Computed values

According to HSE, MoNaCl6 (R-3, rhombohedral) has a largest local magnetic moment (spin contribution) of 0.880 Bohr magnetons.

According to HSE, a neutral Ti-on-vanadium antisite defect in VTiSrO5 (C2/c, monoclinic) (32 atoms/cell) (remark: doubtful: differences from other cells or methods may come from unequal k-meshes, smearings or other settings) has a largest local magnetic moment (spin contribution) of 0.769 Bohr magnetons.

According to DFT-LDA, the (100) surface of O'3-NiNaO2 (C2/m, monoclinic) (5.0 Å thick layer) has a largest local magnetic moment (spin contribution) of 0.603 Bohr magnetons.

According to r²SCAN, the (010) surface of MnCuSrTe3 (P21/m, monoclinic) (4.1 Å thick layer) has a largest local magnetic moment (spin contribution) of 4.275 Bohr magnetons.

According to r²SCAN, ZnNi4O5 (Immm, orthorhombic) (remark: not the ground state) has a largest local magnetic moment (spin contribution) of 1.701 Bohr magnetons.

At the HSE level, Nb on the Si site in β-Y2Si2O7 (on 1 of 6 sublattice sites) (remark: doubtful: two programs disagree under PBEsol) shows a largest local magnetic moment (spin contribution) of 0.474 Bohr magnetons.

At the MVS level, GaAl5Mn2 (Pnnm, orthorhombic) shows a largest local magnetic moment (spin contribution) of 1.274 Bohr magnetons.

According to HSE, the (010) surface of Fe4Co3PtNi2 (Amm2) (5.4 Å film) has a largest local magnetic moment (spin contribution) of 3.433 Bohr magnetons.

At the GGA-PBEsol level, a (001) film of RuInO4 (about 8 Å thick (on the ordered crystal's own axes), with S for the outermost O) (remark: doubtful) shows a largest local magnetic moment (spin contribution) of 0.134 Bohr magnetons.

According to HISS, the (11-20) surface of YMnC2 (P63/mmc) (6.7 Å film) (remark: doubtful: the result may have an error that comes from the set-up or the analysis) has a largest local magnetic moment (spin contribution) of 3.288 Bohr magnetons.

At the HSE level, Nb on the Mg site in rock-salt MgO (Nb doping level: 12.5%) (remark: doubtful) shows a largest local magnetic moment (spin contribution) of 1.688 Bohr magnetons.

According to r²SCAN, the (001) surface of CuAgF3 (Pnma, orthorhombic) (11.0 Å thick layer) has a largest local magnetic moment (spin contribution) of 0.784 Bohr magnetons.